Calculated properties

At the DFT (r2SCAN) level, self-diffusion of aluminum along the Σ5 (210)[001] symmetric tilt boundary in fcc aluminum (remark: this method missed its lab check) shows a formation energy of the Al vacancy of 0.44 eV and a formation energy of the Al self-interstitial of 0.32 eV.